First-principles data

[r²SCAN+rVV10] Al2O3 (amorphous, 7.2 surface OH per nm²), O atom (bonded to C and Si, and to Al of the surface) of intact adsorbed SiPh(OMe)3, adsorbed at an areal density of 0.45/nm² (remark: one small patch, and a learned potential made the glass; the surface is metastable, as it has a lower form): bond length O-C = 1.47 Å, bond length O-Si = 1.70 Å, bond length O-Al (to the surface) = 2.03 Å, height above the adsorbate-free surface's top heavy atom = 0.0 Å
[r²SCAN+rVV10] α-cristobalite SiO2(101) with 4.9 single silanols per nm², O atom (in C2CoNO3; bonded to C; one of 2 alike) of the adsorbed product of the step Co(CO)3(NO) → Co(CO)2(NO)* + CO, coverage 0.61 per nm² (remark: the product may have lower forms): bond length O-C = 1.14 Å, height above the adsorbate-free surface's top heavy atom = 3.7 Å
[r²SCAN+rVV10] bare Ru(0001), O atom (bonded to C and Hf, and to Ru of the surface; one of 3 alike) of intact adsorbed Hf(OtBu)4, coverage 0.63 per nm²: bond length O-C = 1.44 Å, bond length O-Hf = 2.17 Å, bond length O-Ru (to the surface) = 2.19 Å, height above the adsorbate-free surface's top heavy atom = 2.3 Å
[r²SCAN+rVV10] bare (111)-oriented rhodium surface, O atom (in C5H7CuO2; bonded to C and Cu; one of 2 alike) of the adsorbed product of the step Cu(acac)2 → Cu(acac)* + acac*, adsorbed at an areal density of 1.01/nm² (remark: the product may have lower forms): bond length O-C = 1.25 Å, bond length O-Cu = 2.02 Å, height above the adsorbate-free surface's top heavy atom = 2.9 Å
[r²SCAN+rVV10] bare (0001)-oriented cobalt surface, O atom (bonded to C, and to 2 Co of the surface) of intact adsorbed tricarbonyl(1,3-cyclohexadiene)ruthenium, adsorbed at an areal density of 1.19/nm²: bond length O-C = 1.25 Å, shortest bond length O-Co (to the surface) = 2.18 Å, longest bond length O-Co (to the surface) = 2.20 Å, height above the adsorbate-free surface's top heavy atom = 1.9 Å
[r²SCAN+rVV10] clean β-Si3N4(0001) surface, O atom (in C5HF6O2; bonded to C, and to Si of the surface; one of 2 alike) of reacted hexafluoroacetylacetone (enol) (split into C5HF6O2 (on N and Si) and H (on N)), adsorbed at an areal density of 0.67/nm² (remark: the surface is metastable, as it has a lower form; other products may be lower): bond length O-C = 1.46 Å, bond length O-Si (to the surface) = 1.68 Å, height above the adsorbate-free surface's top heavy atom = 1.1 Å
[r²SCAN+rVV10] amorphous HfO2 with 6.7 F per nm², O atom (bonded to C, and to Hf of the surface; accepting an H bond from O) of intact adsorbed acetylacetone (enol), coverage 0.84 per nm² (remark: one small patch, and a learned potential made the glass; the surface is metastable, as it has a lower form): bond length O-C = 1.27 Å, bond length O-Hf (to the surface) = 2.29 Å, hydrogen-bond length from H to its acceptor (accepted from O) = 1.66 Å, height above the adsorbate-free surface's top heavy atom = -1.5 Å
[r²SCAN+rVV10] bare (111)-oriented aluminum surface, O atom (in CH2O; bonded to C, and to 2 Al of the surface) of the adsorbed product of the step OMe* → H2C=O* + H* (earlier: OMe is adsorbed alone), adsorbed at an areal density of 0.91/nm² (remark: the product may have lower forms): bond length O-C = 1.49 Å, shortest bond length O-Al (to the surface) = 1.87 Å, longest bond length O-Al (to the surface) = 1.88 Å, height above the adsorbate-free surface's top heavy atom = 1.2 Å